Calculated properties

[SCAN] RhNiAgIr3 (Amm2): density of states within about 0.2 eV of the Fermi level = 1.268 states/eV per atom
[r2SCAN+D3(BJ)+SOC] monoclinic ordered ZnSiP₁.₅As₀.₅ (C2) (remark: doubtful): electron effective mass = 0.35 electron masses
[r2SCAN+D3(BJ)] monoclinic molybdenum diselenide (MoSe₂) (P2₁/m), ε_biax = -3.6% in the (001) plane: density of states within about 0.2 eV of the Fermi level = 0.231 states/eV per atom, energy relative to the unstrained cell = 38.39 meV/atom, mean in-plane stress, positive in tension = -8.154 GPa
[r²SCAN] tetragonal La₂Zn₅Ga₃ (P4̄m2) (remark: doubtful): density of states within about 0.2 eV of the Fermi level = 0.326 states/eV per atom
[PET-OMat-S (machine-learned potential)] VFe2Sn3 (Cmmm): formation energy = 0.02 eV per atom
[rVV10] monoclinic C₁₈H₁₄N₂S₄ (P2₁/c), ε_biax = -1% in the (100) plane: computed band gap = 2.06 eV
[M06-SX] tetragonal oxygen (O) (P4₂/mnm), P = 4 GPa: computed band gap = 3.07 eV
[AM05] cubic Ti₂MoCu (Fm3̄m) (remark: doubtful: it includes the strain energy of another functional's geometry): formation energy = -0.12 eV per atom
[HSE06] thortveitite-type scandium pyrogermanate, P = 12 GPa (remark: doubtful: two programs disagree under PBEsol): refractive index at 193 nm = 2.098; vs expt.: Sc2Ge2O7 (C2/m) at ambient pressure: refractive index = 1.847
[DSH] tetragonal carbon dioxide (CO₂) (P4₂/mnm) (remark: doubtful: the result may have an error that comes from the set-up or the analysis): onset of strong absorption (10 per μm) = 13.19 eV, reflectance at 589 nm = 2.923 %, refractive index at 589 nm = 1.413, refractive index at 193 nm = 1.468; vs expt.: CO2 (cubic): refractive index = 1.4 (at 589 nm, solid CO2)
[r2SCAN+rVV10] monoclinic SnBiTe₃ (P2₁/m) (remark: doubtful): density of states within about 0.2 eV of the Fermi level = 0.498 states/eV per atom
[SevenNet-l3i5 (machine-learned potential)] Cu4Fe3Ni (P-4m2): bulk modulus = 149 GPa
[DD-r2SCANH] orthorhombic CH₄N₂Se (Pmc2₁), P = 3 GPa: computed band gap = 4.85 eV
[r²SCAN] monoclinic ZrSnMoO₆ (Cm): formation energy = -2.45 eV per atom
[r²SCAN] tetragonal Ir₄HgAl₃ (P4/mmm): density = 15.06 g/cm³, mean distance to the nearest neighbour = 2.626 Å, lattice constant a = 4.277 Å, lattice constant c = 6.333 Å, mean distance from the Al site to its first shell of neighbours = 2.725 Å
[r²SCAN] Zn2Fe3Ge (R-3m), spins up-up-down (remark: doubtful): energy relative to the parallel start = 237.4 meV per Fe atom